DFT results

Y2BiO2 [No. 139], Ga on the Bi site, 1 in every 5 substituted
functional: DFT-HSE06
density of states within about 0.4 eV of the Fermi level: 0.152 states/eV per atom

Mg5Pd4Ni(110) [No. 123], t_film = 8.5 Å
functional: DFT (LDA)
remark: doubtful: it includes the strain energy of another functional's geometry
surface energy: 1.5 J/m²

GaAl5N5P [Cm], C substituting for N (site 2 of 5), 1 in 15
functional: DFT-r2SCAN
lattice constant a: 11.97 Å
lattice constant b: 3.184 Å
lattice constant c: 7.787 Å
mean distance from the doped site to its 4 nearest neighbours: 1.923 Å
change in volume per atom: 0.215 %

Ni6In2C(111) [No. 225], t_film = 8.6 Å
functional: HISS
theoretical band gap: 0.0 eV

wurtzite-stannite CZSiS, Sb on the Cu site, 1 in every 8 substituted
functional: DFT-PBEsol
substitution energy: 3.1 eV

Pd2AgAuSb8 [No. 139]
functional: rMS-RPBEl
formation energy: -0.1 eV per atom

Sc4Ag2CuAl(11-20) [No. 166], t_film = 11.8 Å
functional: DFT-HSE06
theoretical band gap: 0.0 eV

LaNiCuSi2(100) [No. 119], t_film = 6.1 Å
functional: DFT-PBEsol
density of states within about 0.2 eV of the Fermi level: 0.652 states/eV per atom

Sc6ZnTe2(10-10) [No. 189], t_film = 6.7 Å
functional: BEEF-vdW
work function: 3.4 eV

La2YIn3SeS5 [No. 8]
functional: DFT-PBEsol
hole mass (harmonic mean over directions): 0.322 m_e
energy of mixing from La2YIn3S6 and La2YIn3Se6 in the C2/m structure: -1.499 meV/atom

K2NiF6 [Fm-3m], (110) surface, 8.6 Å film
functional: HISS
theoretical band gap: 5.3 eV

Ti5Te8 [No. 12], neutral vacancy on the Ti sublattice (7-fold site), 26-atom supercell
functional: DFT-r2SCAN
mean outward shift of the defect site's first shell of neighbours: -0.057 Å
largest shift of a host atom: 0.138 Å